Simulation summary

| compound | symmetry | method | bulk modulus [GPa] |
|---|---|---|---|
| HfGeSe₃ | No. 62 | r²SCAN+rVV10 | 26 |
| stannite CdAg₂GeSe₄ | No. 121 | r²SCAN | 53 |
| Hf5Si4 | P41212 | r²SCAN | 153 |
| MgCaLiSiN₃ | No. 12 | r²SCAN+rVV10 | 112 |
| NbCu₃Te₂S₂ | No. 35 | r²SCAN | 40 |
| Cd4Se3S | Pmn21 | r²SCAN+rVV10 | 56 |
| Cu3GeO4 | Pmn21 | r²SCAN | 98 |
| ZnAg₂SiSeS₃ | No. 8 | r²SCAN | 65 |
| Nb5SiB2 | I4/mcm | r²SCAN | 227 |
| Mg₂BaGe₂ | No. 139 | r²SCAN+rVV10 | 50 |
| rhombohedral Th2Fe7 | R-3m | r²SCAN | 115 |
| Sr16Ru15O48 | P-1 | r²SCAN | 169 |
| TaZr₄N₄ | No. 87 | r²SCAN | 244 |
| GaZn₂AgS₄ | No. 121 | r²SCAN+rVV10 | 78 |
| CdCu₂O₄ | No. 88 | r²SCAN | 149 |
| Ca2ThHf6O16 | R-3 | r²SCAN | 171 |
| MnSrGe₂O₆ | No. 15 | r²SCAN+U+rVV10 | 106 |
| Gd2BiI2 | P-3m1 | r²SCAN+rVV10 | 25 |
| SrGeSe₂ | No. 26 | r²SCAN+rVV10 | 43 |
| Cu₂SrO₃ | No. 65 | r²SCAN | 108 |
| Sr₂MgB₂O₆ | No. 12 | r²SCAN+rVV10 | 114 |
| Mn₂WB | No. 63 | r²SCAN+rVV10 | 259 |
| La2Hg3O6 | R-3c | r²SCAN | 63 |
| Cu₃Cl₄ | No. 121 | r²SCAN | 26 |